At the DFT-r2SCAN level, Ca4BiO(BO3)3 (space group Cm, monoclinic) shows a magnetization M of 0.0 μ_B/atom.

At the DFT-r2SCAN level, Mn5Co3Sb4 (space group R3m, rhombohedral) shows a site magnetic moment (max.) of 3.98 μ_B, a magnetization of 0.83 T, an absolute DOS spin polarization at EF of 20 % and a min(E_non-FM) − EFM of -50 meV per magnetic atom.

At the DFT-r2SCAN level, L21 Co2ZrGa shows a theoretical density of 8.29 g/cm^3, a signed distance to the hull of all other phases (positive above) of -39 meV/atom, a cohesion energy of 4.93 eV atom⁻¹ and a DOS at the Fermi level of 0.25 per eV per atom.

At the DFT-r2SCAN level, LaSbSiO6 (space group P21/m) shows a ΔEf of -2.6 eV atom⁻¹.